Simulation summary

compound; system; functional; remark; result
rutile SnO2; stress-free, space group P42/mnm, the ideal rutile cell's axes a ≤ b; PBEsol; the same calculation in r2SCAN+rVV10 missed its lab check; "soft-mode frequency along a 220 cm-1; soft-mode frequency along b 220 cm-1; soft-mode frequency along c 447 cm-1"
anatase TiO2 with 1 Zr for Ti in 8 formula units; (101) film at +2% biaxial strain, space group P1, the ideal anatase cell's axes; PBEsol; "the same calculation in r2SCAN+rVV10 missed its lab check; the cell is polar, so this may be a frozen ferroelectric's response; r2SCAN+rVV10 missed a lab check of how strain shifts anatase's soft mode"; "soft-mode frequency along a 108 cm-1; soft-mode frequency along b 123 cm-1; soft-mode frequency along c 123 cm-1; soft-mode share of the ionic permittivity along a 0.28; soft-mode share of the ionic permittivity along b 0.34; soft-mode share of the ionic permittivity along c 0.11"
TiO2 in the rutile structure with Zr occupying 1 of the Ti sites in 8 formula units; (110) film with in-plane lattice parameters fixed to those of RuO2, C2 symmetry, ideal rutile axes ordered a ≤ b; LDA; "the same calculation in r2SCAN+rVV10 missed its lab check; functionals give different space groups; for one orientation of the dopants; the cell is polar, so this may be a frozen ferroelectric's response; r2SCAN+rVV10 missed a lab check of how strain shifts anatase's soft mode; undoped rutile TiO2 comes out much too soft"; "soft-mode frequency along a 45 cm-1; soft-mode frequency along b 45 cm-1; soft-mode frequency along c 45 cm-1; soft-mode share of the ionic permittivity along a 0.16; soft-mode share of the ionic permittivity along b 0.16; soft-mode share of the ionic permittivity along c 0.27"
periodic (100) heterostructure of rutile-structured TiO2 and ZrO2; 1 and 1 cation planes in turn, stress-free, space group Cmc21, the ideal rutile cell's axes; PBEsol; "the same calculation in r2SCAN+rVV10 missed its lab check; the cell is polar, so this may be a frozen ferroelectric's response; undoped rutile TiO2 comes out much too soft"; "soft-mode frequency along a 177 cm-1; soft-mode frequency along b 177 cm-1; soft-mode frequency along c 61 cm-1; soft-mode share of the ionic permittivity along a 0.35; soft-mode share of the ionic permittivity along b 0.35; soft-mode share of the ionic permittivity along c 0.22"